First-principles data

Calculations on Al8 Ir3 Pt2 Rh3 (space group Fmm2) (Fmm2 ordered phase, 43% dissimilar pairs) with rev-vdW-DF2 (remark: doubtful: it includes the strain energy of another functional's geometry) yield an energy relative to the Fmm2 order with 57% unlike pairs of -2.124 meV/atom.